First-principles data

compound  symmetry  system  method  electronic DOS in a window of about ±0.4 eV centered on the Fermi energy [states/eV per atom]  spin polarization around the Fermi energy [%]  total spin moment ms of the cell [μ_B]  maximum site-projected spin moment [μ_B]
VMn2Al5  #139  neutral point defect v_Al (next to 8 Al and 4 V), periodic cell with 32 atoms  SOGGA  0.546  -26.94  18.76  2.418